First-principles data

3R-TaSe2 [R3m], at 2 GPa by HSE06+D3(BJ) (remark: without LO-TO splitting) -> maximum zone-center phonon frequency (no LO-TO splitting) 272 cm-1
Ca3Zn3S5Se [P3m1] by r²SCAN -> hole effective mass (harmonic mean over directions) 0.475 m_0
SrPdH6 [R-3m], -2.25% [0001] uniaxial strain, lateral dimensions fixed by r²SCAN -> average nearest-neighbor distance ⟨dNN⟩ 1.747 Å, shortest H–X distance (X in the first shell) 1.616 Å, maximum first-shell bond length around hydrogen 1.616 Å
CaMnSi2O6 [R-3], [11-20] axis strained uniaxially by -1% by SevenNet-l3i5 (machine-learned potential) -> lowest q = 0 optical phonon frequency ν_opt (minus sign if imaginary) 122.7 cm-1
LaCo2Si [R-3m] by HSE06 -> heat of formation -0.17 eV per atom
Rb2LiAlF6 [P-3m1] by SevenNet-l3i5 (machine-learned potential) -> heat of formation -3.23 eV per atom
Ta3Rh5 [Cmmm] by PBEsol -> bulk modulus 264 GPa
KMgCuS2 [P2/c] by r²SCAN -> shortest Cu–X distance (X in the first shell) 2.134 Å, maximum first-shell bond length around copper 2.134 Å
Hf4CoSi [I422], using the Ta4CoSi cell parameters by PBEsol -> phonon-limited basal-plane resistivity at 300 K 140.8 μΩ-cm, phonon-limited electrical resistivity ρc at 300 K 39.80 μΩ-cm, λ 0.525, electronic mean free path at T = 300 K 2.697 nm
LaCdGa2Al [I-4m2] by PET-OMat-S (machine-learned potential) -> G_VRH 32.79 GPa, polycrystalline Young's modulus (Hill) 84.16 GPa, C11 102.5 GPa, C12 37.43 GPa, C13 50.65 GPa, C33 101.3 GPa
Mo8Pd [I4/mmm] by EAM (force field) (remark: without LO-TO splitting) -> maximum zone-center phonon frequency (no LO-TO splitting) 253 cm-1
GST124 (GeSb2Te4) [R3m], [11-20] axis strained uniaxially by +3% by CAM-B3LYP -> computed bandgap 1.98 eV
V2W2O11 [R-3m] by rVV10 -> C33 55.61 GPa, C44 19.82 GPa, Poisson's ratio (Voigt–Reuss–Hill average) 0.323
Hg2Zn3Se4Te [R3m] by r²SCAN -> lowest q = 0 optical phonon frequency ν_opt (minus sign if imaginary) 16.90 cm-1
InB4NP4 [R3m] by r²SCAN -> density 3.917 g cm⁻³, average nearest-neighbor distance ⟨dNN⟩ 1.899 Å, cell length a 3.270 Å, cell length c 40.66 Å, mean distance between the P site and its first-shell neighbors 1.992 Å
Ba2SrSiO5 [I4/mcm] by SG4 -> computed bandgap 3.36 eV
MgYIn2O [P4/mmm] by BEEF-vdW -> atomic volume 23.9 Å^3/atom
RuIr3 [Pm-3m] by r²SCAN -> density of electronic states g(E) within roughly 0.4 eV on either side of the Fermi level 0.892 states/eV per atom, max. Γ phonon freq. (computed cell) 239.8 cm-1
RbK2ReO4 [I-4], (001)-plane biaxial strain: +1.6% by HSE06 -> computed bandgap 3.43 eV
LiBa2AgAs2 [P-6m2] by LDA -> heat of formation -0.91 eV per atom
InAl4SbAs4 [Imm2], +0.5% biaxial strain in the (001) plane by PBEsol -> computed minimum direct band gap 0.853 eV
WV3C4 [Amm2] by HSE06 -> density of electronic states g(E) within roughly 0.2 eV on either side of the Fermi level 0.491 states/eV per atom
ordered MgSe0.5S0.5 [P3m1], (3,3) superlattice by r²SCAN -> atomic volume 24.3 Å^3/atom
Co7Al [Fm-3m] by r²SCAN -> heat of formation -0.09 eV per atom